Computed values

r2SCAN+rVV10 run on H2S on amorphous HfO2 bearing 6.7 nm⁻² F, coverage 0.84 per nm², intact (remark: one small patch, and a learned potential made the glass; the surface is metastable, as it has a lower form) finished: deformation energy of the surface = 0.17 eV, deformation energy of the adsorbate = 0.00 eV, interaction energy of the deformed adsorbate and surface = -1.06 eV, nonlocal dispersion term of the adsorption energy = -0.15 eV, zero-point energy change on adsorption = 0.09 eV, highest harmonic wavenumber of the adsorbate = 2690 cm-1
r2SCAN+rVV10 run on O3 adsorption complex on OH-covered amorphous Al2O3, with 7.2 OH groups/nm², coverage 0.90 per nm², intact (remark: one small patch, and a learned potential made the glass; the surface is metastable, as it has a lower form) finished: deformation energy of the surface = 0.06 eV, deformation energy of the adsorbate = 0.01 eV, interaction energy of the deformed adsorbate and surface = -0.70 eV, nonlocal dispersion term of the adsorption energy = -0.21 eV, zero-point energy change on adsorption = 0.04 eV, highest harmonic wavenumber of the adsorbate = 1188 cm-1
r2SCAN+rVV10 run on thiophene adsorbed on bare monoclinic WO3(001), coverage 0.92 per nm², intact finished: deformation energy of the surface = 0.10 eV, deformation energy of the adsorbate = 0.01 eV, interaction energy of the deformed adsorbate and surface = -0.92 eV, nonlocal dispersion term of the adsorption energy = -0.39 eV
r2SCAN+rVV10 run on MgCp2 adsorbed on α-cristobalite SiO2(101) with 2.4 OSiMe3 and 2.4 OH per nm², coverage 0.61 per nm², intact (remark: one of several forms of this termination) finished: deformation energy of the surface = 0.01 eV, deformation energy of the adsorbate = 0.00 eV, interaction energy of the deformed adsorbate and surface = -0.47 eV, nonlocal dispersion term of the adsorption energy = -0.34 eV
r2SCAN+rVV10 run on Ti(OiPr)4 adsorbed on 4H-SiC(0001), with one OH on each top Si atom, coverage 0.56 per nm², intact (remark: an idealized termination) finished: deformation energy of the surface = 0.21 eV, deformation energy of the adsorbate = 0.09 eV, interaction energy of the deformed adsorbate and surface = -1.45 eV, nonlocal dispersion term of the adsorption energy = -0.75 eV
r2SCAN+rVV10 run on aniline adsorbed on bare β-Si3N4(0001), coverage 0.67 per nm², intact (remark: the surface is metastable, as it has a lower form) finished: deformation energy of the surface = 2.10 eV, deformation energy of the adsorbate = 5.16 eV, interaction energy of the deformed adsorbate and surface = -11.42 eV, nonlocal dispersion term of the adsorption energy = -0.59 eV
r2SCAN+rVV10 run on Si(nPr)(OMe)3 adsorbed on TiN(111), with a full layer of O in the places of the next N, coverage 0.68 per nm², intact (remark: an idealized termination; a bond of the surface opens) finished: deformation energy of the surface = 1.62 eV, deformation energy of the adsorbate = 0.40 eV, interaction energy of the deformed adsorbate and surface = -3.64 eV, nonlocal dispersion term of the adsorption energy = -0.53 eV
r2SCAN+rVV10 run on ZrCl4/GaN(0001) with OH and H2O on the top-layer Ga atoms in a 3:1 ratio, coverage 0.95 per nm², intact (remark: partly dissociated, with a bond stretched by over 18%; the slab has an unscreened polarization field; the surface is metastable, as it has a lower form; at best metastable, as a reacted form is lower in r2SCAN+rVV10) finished: deformation energy of the surface = 2.83 eV, deformation energy of the adsorbate = 3.51 eV, interaction energy of the deformed adsorbate and surface = -8.27 eV, nonlocal dispersion term of the adsorption energy = -0.56 eV, zero-point energy change on adsorption = 0.03 eV, highest harmonic wavenumber of the adsorbate = 375 cm-1